DFT results

HSE gives KScSe2 (space group R3m) a lattice constant a of 3.978 Å, a lattice constant c of 23.05 Å, a density of 3.818 g/cm³, a mean distance to the nearest neighbour of 2.867 Å and a shortest distance between two atoms of 2.735 Å.
r²SCAN predicts that In3Ga2AsNSb3 (space group P1) has a density of 5.884 g/cm³, a mean distance to the nearest neighbour of 2.341 Å, a lattice constant a of 5.999 Å, a lattice constant b of 7.267 Å, a lattice constant c of 7.284 Å and a mean distance from N to its nearest neighbour of 1.965 Å.
r²SCAN predicts that V2NbMoTe8 (space group Pmm2) has a density of states within about 0.4 eV of the Fermi level of 0.408 states/eV per atom, a spin polarisation near the Fermi level of 10.57 % and a largest spin moment on one atom of 1.314 μB.
HSE predicts that V2MoCr (space group Fm-3m) has a theoretical band gap of 0.0 eV.
SevenNet-l3i5 (machine-learned potential) gives a neutral Ag vacancy (site 2 of 6) in Ag15In4Bi (space group P4/mmm) (40-atom cell, from the pure elements) a formation energy of 0.4 eV.
HSE predicts that a Zr atom occupying a Cd lattice site (Zr_Cd) in rock-salt CdSe (site fraction 1/27) has a substitution energy of -2.1 eV.
r²SCAN gives the (100) Fe5B2 surface (space group Cmmm) (4.3 Å thin film) a density of states within about 0.2 eV of the Fermi level of 0.703 states/eV per atom, a spin polarisation near the Fermi level of -50.83 % and a largest spin moment on one atom of 3.249 μB.
r²SCAN+D3(BJ)-ATM gives a 2D sheet of TiSn2TaS8 (space group P2/m) (layer count 1) a formation energy of -0.9 eV/atom.
r²SCAN predicts that a neutral Ge interstitial in SnGeSi4 (space group P-3m1) (36-atom cell) has a density of states within about 0.4 eV of the Fermi level of 0.125 states/eV per atom.
GGA-PBEsol predicts that a Se atom occupying a P lattice site (Se_P) (site 5 of 5) in Ga5Al3P5As3 (space group Pm) (site fraction 1/10) has a substitution energy of 0.3 eV.
GGA-PBEsol gives SrCuCo2F8 (space group Cmmm) a bulk modulus of 82 GPa.
r²SCAN+SOC gives LaPtGe3 (space group P2/m) (remark: doubtful) a density of states within about 0.2 eV of the Fermi level of 0.314 states/eV per atom.
r²SCAN+D3(BJ)-ATM predicts that a neutral Al antisite on the Cu site (Al_Cu) in Ti3CuAl2 (space group P2/m) (vs. pure elements, 24 atoms/cell) has a formation energy of -0.8 eV.
GGA-PBEsol gives NbV5W4 (space group P4/mmm) a lowest optical phonon at the zone centre (negative if imaginary) of 37.32 cm⁻¹.
TASK gives Pb2Sn2S3Te (space group Amm2) an electron effective mass of 0.28 m_e.
r²SCAN+D3(BJ) gives AsSb4P (space group Cm) an energy of mixing from AsP5 and AsSb5 in the Cm structure of 20.05 meV/atom.
HISS gives Hf2Zr3Sb3 (space group P63/mcm) a density of states within about 0.4 eV of the Fermi level of 0.662 states/eV per atom.
HSE predicts that the (100) surface of Y4ScSb5 (space group I4/m) (9.6 Å film) has an electron affinity of 4.1 eV.
r²SCAN+rVV10 predicts that MnRuIrGe (space group F-43m) has a magnetic moment of 1.0 μB/atom.
PBE0 predicts that the neutral Cl vacancy (V_Cl) in Ba3SiCl2 (space group Immm) (30 atoms per supercell) has a theoretical widest gap near the Fermi level of 0.777 eV, a theoretical gap between filled and empty levels of 0.777 eV, a net spin moment of the cell of 1 μB and a largest spin moment on one atom of 0.029 μB.
GGA-PBEsol gives the neutral In vacancy (V_In) in Sr2In (space group I4/mmm) (In-rich limit, 27-atom supercell) a formation energy of 1.3 eV.
WC predicts that the (010) Ag2Cr2SiS6 surface (space group C2/m) (15.4 Å thin film) (remark: not the ground state; doubtful: it includes the strain energy of another functional's geometry) has a surface energy of 0.8 J/m2.
GGA-PBEsol gives the neutral Fr vacancy (V_Fr) in FrRb3Se2 (space group P-4m2) (24 atoms per supercell) a net spin moment of the cell of 0.941 μB and a largest spin moment on one atom of 0.111 μB.
mTASK predicts that the (100) Al2PAs surface (space group Pca2_1) (3.4 Å thin film) has an electron affinity of 2.8 eV.